Sr3Cu2Sn4 [C2/m, no. 12]
functional: DFT-r2SCAN
energy of formation: -0.5 eV per atom

PdTl2F6 [Fm-3m]
functional: DFT-r2SCAN
energy of formation: -1.8 eV per atom

In3Au2SbP4 [Cm, no. 8]
functional: DFT-r2SCAN
energy of formation: 0.0 eV per atom

NbAlC [P4/nmm, no. 129]
functional: DFT-PBEsol
energy of formation: -0.3 eV per atom

SrHN [I4mm, no. 107]
functional: DFT (LDA)
remark: doubtful: it includes the strain energy of another functional's geometry
energy of formation: -0.9 eV per atom

Y3GeTe2 [C2/m, no. 12]
functional: PET-OMat-S (machine-learned potential)
energy of formation: -1.3 eV per atom

CsCaInBr6 [P312, no. 149]
functional: DFT-PBEsol
energy of formation: -1.6 eV per atom

Sc4InC2S [P-6m2, no. 187]
functional: DFT-PBEsol
energy of formation: -1.0 eV per atom

PdNiTe [Pnma, no. 62]
functional: DFT-PBEsol
energy of formation: -0.3 eV per atom

IrCo2NiGa4 [R-3m, no. 166]
functional: MACE-MPA-0 (machine-learned potential)
energy of formation: -0.3 eV per atom

YRhPO [P4/nmm, no. 129]
functional: r²SCAN+rVV10
remark: doubtful: it includes the strain energy of another functional's geometry
energy of formation: -2.3 eV per atom

CoNiB [Fdd2, no. 43]
functional: DFT (LDA)
remark: doubtful: it includes the strain energy of another functional's geometry
energy of formation: -0.3 eV per atom